* CdSc2O4 (Fd-3m), V_Sc⁰, 28-atom supercell, elemental reference states: DFT (LDA) (remark: doubtful: it includes the strain energy of another functional's geometry) defect formation enthalpy ΔH_f 14.45 eV
* CoNiSi4 (R-3m), Co_i⁰, 24-atom supercell, elemental reference states: TPSS (remark: doubtful: it includes the strain energy of another functional's geometry) defect formation enthalpy ΔH_f -0.14 eV
* Cd5ZnS2Se4 (P3m1), Se_S⁰ (site 1 of 2), 36-atom supercell, elemental reference states: DFT-r2SCAN defect formation enthalpy ΔH_f 0.10 eV
* Re3MoO12 (P4/mmm), neutral Mo-on-Re antisite (site 2 of 2), 32-atom cell, from the pure elements: DFT-PBEsol (remark: doubtful) defect formation enthalpy ΔH_f -1.48 eV
* ScInSi2O7 (C2), Sc_i⁰, 33-atom supercell, elemental reference states: DFT-r2SCAN (remark: doubtful) defect formation enthalpy ΔH_f 1.35 eV
* SnGe3Si2N8 (Pm), neutral N vacancy (site 8 of 8), 28-atom cell, from the pure elements: DFT-r2SCAN defect formation enthalpy ΔH_f 4.55 eV
* TaNbVN3 (P3), neutral Nb vacancy, 36-atom cell, from the pure elements: SevenNet-0 (machine-learned potential) defect formation enthalpy ΔH_f 1.72 eV
* Hf3Cu4Ge2 (P-62m), C_i⁰, 27-atom supercell, elemental reference states: DFT (LDA) defect formation enthalpy ΔH_f 0.49 eV
* MgCd2ZnS4 (P3m1), V_S⁰ (next to 1 Cd and 3 Mg), 32-atom supercell, elemental reference states: PET-OMat-S (machine-learned potential) defect formation enthalpy ΔH_f 3.51 eV
* magnesium alanate, V_Al⁰ in a sheet, 44-atom supercell, elemental reference states: DFT-r2SCAN defect formation enthalpy ΔH_f 6.75 eV
* ReRuB4 (P-6m2), V_Ru⁰, 24-atom supercell, elemental reference states: DFT-PBEsol defect formation enthalpy ΔH_f 4.25 eV
* phenacite-type germanium nitride, N_i⁰, nitrogen-rich, 28 atoms/cell: PET-OMat-S (machine-learned potential) defect formation enthalpy ΔH_f 4.28 eV
* Hf4N3 (I4/mmm), V_N⁰ (site 2 of 2), hafnium-rich, 35 atoms/cell: vdW-DF-cx (remark: doubtful: it includes the strain energy of another functional's geometry) defect formation enthalpy ΔH_f 0.22 eV
* InGaAl2N4 (P2221), V_Al⁰ (site 2 of 2), 32-atom supercell, elemental reference states: PBE+D4 (remark: doubtful: it includes the strain energy of another functional's geometry) defect formation enthalpy ΔH_f 9.07 eV
* MgY (P-6m2), V_Y⁰ (next to 3 Mg and 9 Y), magnesium-rich, 24 atoms/cell: MS2 (remark: doubtful: it includes the strain energy of another functional's geometry) defect formation enthalpy ΔH_f 1.16 eV
* Ga2Al3As3Sb2 (P1), Al_Sb⁰ (next to 4 Ga), 30-atom supercell, elemental reference states: DFT-PBEsol defect formation enthalpy ΔH_f 1.43 eV
* cubic copper nitride, V_N⁰, nitrogen-rich, 32 atoms/cell: r2SCAN+rVV10 (remark: doubtful: it includes the strain energy of another functional's geometry) defect formation enthalpy ΔH_f 1.39 eV
* Fe2CoNiB2 (Fmm2), C_i⁰, 36-atom supercell, elemental reference states: DFT-PBEsol defect formation enthalpy ΔH_f 3.20 eV
* SnSiS4 (P-4m2), neutral S vacancy (next to 2 Sn), 24-atom cell, from the pure elements: DFT (LDA) defect formation enthalpy ΔH_f 0.95 eV
* GaSe (P-6m2), neutral H interstitial, 32-atom cell, Se-rich: PBE+D3(BJ) defect formation enthalpy ΔH_f 1.37 eV
* manganese(II,III) oxide (I41/amd), V_Mn⁰ (site 1 of 2), oxygen-rich, 28 atoms/cell: r2SCAN+rVV10 (remark: not the ground state; doubtful: it includes the strain energy of another functional's geometry) defect formation enthalpy ΔH_f -0.99 eV
* Pt2Si3 (P63/mmc), neutral Pt vacancy, 30-atom cell, Pt-rich: PET-OMAD-S (machine-learned potential) defect formation enthalpy ΔH_f 2.50 eV
* RuPdSi4 (R-3m), V_Pd⁰, 24-atom supercell, elemental reference states: WC (remark: doubtful: it includes the strain energy of another functional's geometry) defect formation enthalpy ΔH_f 1.89 eV
* Ta2NbRu3 (P4/mmm), Ta_Nb⁰, 24-atom supercell, elemental reference states: PET-OMat-S (machine-learned potential) defect formation enthalpy ΔH_f -0.10 eV
* β-gold monoselenide, Se_Au⁰ (2-fold site), selenium-rich, 36 atoms/cell: PET-OMAD-S (machine-learned potential) (remark: doubtful: it includes the strain energy of another functional's geometry) defect formation enthalpy ΔH_f 0.38 eV
* MgS (P3m1), neutral S-on-Mg antisite (site 7 of 8), 64-atom cell, Mg-rich: SevenNet-0 (machine-learned potential) defect formation enthalpy ΔH_f 7.46 eV
* zinc-blende indium nitride, V_In⁰, indium-rich, 32 atoms/cell: DFT-PBEsol defect formation enthalpy ΔH_f 6.51 eV
* In2AlSb2As (P3m1), In_Al⁰, 24-atom supercell, elemental reference states: DFT-PBEsol defect formation enthalpy ΔH_f 0.21 eV
* ordered ZnS0.6Te0.4 (C2), V_Zn⁰ (site 3 of 3), 40-atom supercell, elemental reference states: PBE+D3 (remark: doubtful: it includes the strain energy of another functional's geometry) defect formation enthalpy ΔH_f 2.45 eV
* TaNbN (P31m), V_Ta⁰, 27-atom supercell, elemental reference states: DFT-PBEsol defect formation enthalpy ΔH_f 3.00 eV
* ordered Ta0.125Nb0.875N (Fmm2), V_Nb⁰ (site 1 of 4), 32-atom supercell, elemental reference states: PET-MAD-S 1.6 (machine-learned potential) defect formation enthalpy ΔH_f 2.95 eV
* TaW3Si8 (Pmmm), V_Si⁰ (next to 5 Si, 2 Ta and 3 W), 24-atom supercell, elemental reference states: DFT-PBE defect formation enthalpy ΔH_f 2.67 eV